When NbSe2 in P63/mmc is calculated with LDA, the density of states within about 0.2 eV of the Fermi level is 0.926 states/eV per atom. When the (100) surface plane of orthorhombic TiZrSi2 in Pmn2_1, no. 31 (7.4 Å film) is calculated with PBE, the density of states within about 0.2 eV of the Fermi level is 0.590 states/eV per atom. When the (10-10) surface plane of trigonal MoTaN2 in P-3m1, no. 164 (7.4 Å film) is calculated with PBEsol, the density of states within about 0.2 eV of the Fermi level is 0.442 states/eV per atom. We ran LDA on monoclinic TiHfSe2Te2 in P2/m, no. 10 (remark: doubtful: the k-mesh, or the interpolation on it, may be too coarse) and found that its density of states within about 0.2 eV of the Fermi level is 0.343 states/eV per atom. We ran LDA on phi-AgIn2 in I4/mcm and found that its density of states within about 0.2 eV of the Fermi level is 0.422 states/eV per atom. We ran PBE on an atomically thin sheet of monoclinic TiSbSe2Te2 in Pm, no. 6 (2 layers) and found that its density of states within about 0.2 eV of the Fermi level is 0.347 states/eV per atom. When Li2CaSi in P4/mmm is calculated with PBEsol (remark: doubtful), the density of states within about 0.2 eV of the Fermi level is 0.693 states/eV per atom. When an atomically thin sheet of monoclinic TaHfSe4 in C2/m, no. 12 (1 layer) is calculated with LDA, the density of states within about 0.2 eV of the Fermi level is 0.395 states/eV per atom. When the (0001) surface plane of hexagonal close-packed Rh (4.4 Å film) is calculated with PBEsol, the density of states within about 0.2 eV of the Fermi level is 1.859 states/eV per atom. We ran LDA on trigonal Al2Ti4CN in P-3m1, no. 164 and found that its density of states within about 0.2 eV of the Fermi level is 0.438 states/eV per atom. We ran PBE on the (100) surface plane of tetragonal NbTaSe8 in P422, no. 89 (5.9 Å film) and found that its density of states within about 0.2 eV of the Fermi level is 0.363 states/eV per atom. We ran PBEsol on the (11-20) surface plane of rhombohedral Cd2SSe in R-3m, no. 166 (5.9 Å film) (remark: doubtful) and found that its density of states within about 0.2 eV of the Fermi level is 0.344 states/eV per atom. When D019 SnTi3 in P6_3/mmc, no. 194 is calculated with RPBE, the density of states within about 0.2 eV of the Fermi level is 1.021 states/eV per atom. When the (11-20) surface plane of hexagonal Fe2SeTe in P-6m2, no. 187 (3.9 Å film) is calculated with PW91, the density of states within about 0.2 eV of the Fermi level is 1.420 states/eV per atom, the spin polarisation near the Fermi level is -28.97 % and the largest spin moment on one atom is 2.179 μB. When the (100) surface plane of monoclinic CoRuGeSi in P2_1, no. 4 (9.2 Å film) is calculated with LDA, the density of states within about 0.2 eV of the Fermi level is 0.537 states/eV per atom and the largest spin moment on one atom is 0.000 μB. We ran LDA on the (001) surface plane of orthorhombic MnP (11.7 Å film) and found that its density of states within about 0.2 eV of the Fermi level is 0.602 states/eV per atom, its spin polarisation near the Fermi level is -37.04 % and its largest spin moment on one atom is 2.622 μB.